Computed values

We ran Boltzmann equation in r²SCAN on BeAl2O4 (space group Fd-3m) (temperature: 300, grain: 20) and found that its mean lattice thermal conductivity at 300 K by the Boltzmann equation in r2SCAN is 34.96 W/(m K), its lattice thermal conductivity in its worst direction at 300 K by the Boltzmann equation in r2SCAN is 34.96 W/(m K), its ratio of the best direction's lattice thermal conductivity to the worst's at 300 K by the Boltzmann equation in r2SCAN is 1.00, its mean width of the phonons, as a share of their frequency, at 300 K by the Boltzmann equation in r2SCAN is 0.54 %, its share of the lattice thermal conductivity that is tunnelling between modes at 300 K by the Boltzmann equation in r2SCAN is 2.61 % and its mean lattice thermal conductivity in r2SCAN at 300 K in grains of 20 nm is 12.5 W/(m K). As measured, BeAl2O4 (alexandrite, Pnma) has a thermal conductivity of 0.23 W/(cm K) (300 K).
We ran r2SCAN meta-GGA on Zr2VCo (space group Pnma) and found that its bulk modulus is 107 GPa.
When Hf2ZrB2C2 (space group R3m) is calculated with phonons alone in PBEsol, at 300 K, with spin-orbit coupling, the phonon-limited resistivity at 300 K, with spin-orbit coupling is 11.07 μΩ cm and the mean free path of electrons at 300 K, with spin-orbit coupling is 24.6 nm.
When Ti3GaO (space group Cmcm) is calculated with r2SCAN meta-GGA, the energy of formation is -1.46 eV/atom.
When CdAs2 (space group P4_12_12) is calculated with r²SCAN+rVV10, the density is 5.38 g/cm³, the energy above competing phases is 22 meV/atom and the cohesive energy is 2.59 eV/atom. Experiment gives CdAs2 (tetragonal, I4122) a density of 5.88 g/cm³.
We ran r²SCAN+rVV10 with independent particles and HSE06's gap, at 589 nm on AlNbO3 (space group P-6m2) and found that its birefringence at 589 nm, if that lies below the direct gap is 1.274 and its refractive index at 589 nm, if that lies below the direct gap is 2.97.
We ran r²SCAN+rVV10 on As2S3 (space group P-3m1) and found that its shear modulus is 24 GPa and its Young's modulus is 61 GPa. Measurements on As2S3 (amorphous) find a shear modulus of 6 GPa. Measurements on As2S3 (amorphous, glass) find a Young's modulus of 16 GPa.
We ran r²SCAN+U on Ta3V5O20 (space group P1) and found that its electronic permittivity is 4.76, its lowest optical vibration is 42 cm⁻¹, its highest vibration at Γ, with the longitudinal shift is 1066 cm⁻¹, its largest principal refractive index is 2.22 and its largest principal Born charge of V is 9.88 e.